First-principles data

We ran DFT-r2SCAN on a neutral single vacancy (VNd) in dhcp neodymium (P63/mmc) (site 2a at 0 0 0, Nd-rich) and found that its defect formation energy without geometry optimisation is 1.81 eV.